## gaseous Si(OMe)3(Me-amd)⁺, doublet, cation of: (N,N'-dimethylacetamidinato)trimethoxysilane
ωB97X-D3(BJ) results
Hirshfeld spin population on the N,N'-dimethylacetamidinato ligand: 0.99